First-principles data

Al1 B3 N3 Sb1 (Imm2) by DFT-LDA => hole effective mass mh* harmonically averaged over directions 0.499 m_0
Cu4 Ni3 (C2/m) by MEAM (force field) => lowest q = 0 optical phonon frequency ν_opt (minus sign if imaginary) 116.9 cm-1
La1 Re3 Si2 (P6/mmm) by rSCAN => computed band gap Eg 0.00 eV
ferroelectric lithium tantalate, -0.75% axial strain in the [11-20] direction by r2SCAN meta-GGA => computed direct gap Eg,dir 4.370 eV; vs experiment: unstrained LiTaO3 (R3c): smallest direct gap 4.9 eV (298 K)
alpha-quartz SiO2 (P3121), -1% biaxial strain in the (0001) plane by HSE06@PBE => computed band gap Eg 7.58 eV; vs experiment: unstrained SiO2 (quartz, P3121): band gap 9.0 eV (approximate)
gallium(III) arsenide (I4mm), under 1.5 GPa pressure by DFT-LDA => density of states at the Fermi level 0.402 states/eV per atom, mean Fermi velocity ⟨vF⟩ 8.745 10⁵ m/s
Lu1 Pd3 (Pm-3m) by DFT (PBEsol) => compression modulus 157 GPa
Bi2 Ca1 Mg2 (P-3m1), +0.5% biaxial strain parallel to (0001) by r2SCAN meta-GGA (remark: without LO-TO splitting) => maximum zone-center phonon frequency (no LO-TO splitting) 240 cm-1
ordered Ge0.2Si0.8 (R3m), +3% axial strain in the [0001] direction by SCAN => CBM effective mass 0.28 m_0
Al1 Co1 Mn1 Nb1 (F-43m), -0.5% biaxial strain parallel to (001) by PW91 (remark: doubtful: the gap is so narrow that the bands may be crossed or inverted) => computed band gap Eg 0.07 eV
Li2 Sc1 Ta1 (Pmm2) by r2SCAN meta-GGA => mean Fermi velocity ⟨vF⟩ 3.562 10⁵ m/s
Ag1 Au2 In1 (F-43m) by MACE-MPA-0 (machine-learned potential) => atomic volume 19.0 Å3/atom
Al4 C4 Zr1 (P-3m1), -2% axial strain in the [1-100] direction by DFT (PBE) => average Poisson strain 0.468 %
ordered Na0.5Li0.5NbO3 (R3), +1.5% biaxial strain parallel to (0001) by MACE-MPA-0 (machine-learned potential) => atomic volume 12.3 Å3/atom
ordered W0.5Mo0.5Se1.5Te0.5 (P3m1), -0.75% axial strain in the [11-20] direction by rev-vdW-DF2 (remark: doubtful) => CBM effective mass 0.54 m_0
N2 Ta1 V1 (Pmm2) by MACE-MPA-0 (machine-learned potential) => compression modulus 314 GPa
Ag1 Mo1 (R-3m) by EAM (force field) => elastic constant C44 30.82 GPa, Poisson's ratio (Voigt–Reuss–Hill average) 0.365, polycrystalline P-wave velocity 4.327 km/s, speed of sound (shear waves, polycrystal) 1.994 km/s, Debye temperature from elastic constants 258.1 K
SnZrO3 (Pm-3m), started as Pm-3m by r2SCAN meta-GGA => atomic volume 14.3 Å3/atom
HT-clinoenstatite magnesium metasilicate, -0.75% biaxial strain parallel to (001) by DFT (PBE) => largest Si–ligand distance in the first coordination shell 1.682 Å, strain along the (001) plane normal 0.510 %
Cu1 O6 Sn2 Zn1 (R3) by SevenNet-0 (machine-learned potential) => lowest q = 0 optical phonon frequency ν_opt (minus sign if imaginary) 67.45 cm-1
ordered W0.25Mo0.75N (P2/m) by PET-MAD-S 1.6 (machine-learned potential) => lowest q = 0 optical phonon frequency ν_opt (minus sign if imaginary) -230.8 cm-1
hexagonal divanadium nitride by DFT (PBEsol) => enthalpy of formation -1.14 eV atom⁻¹; vs experiment: formation enthalpy -264.5 kJ/mol (298 K)
cubic aluminum arsenide, -1% axial strain in the [111] direction by DFT (PBE) => lowest q = 0 optical phonon frequency ν_opt (minus sign if imaginary) 347.4 cm-1, relative permittivity εr (electronic contribution, averaged over directions) 9.502; vs experiment: unstrained AlAs (F-43m): electronic permittivity 8.16 (300 K)
B2 AlRu, -2% axial strain in the [111] direction by DFT-LDA (remark: without LO-TO splitting) => maximum zone-center phonon frequency (no LO-TO splitting) 352 cm-1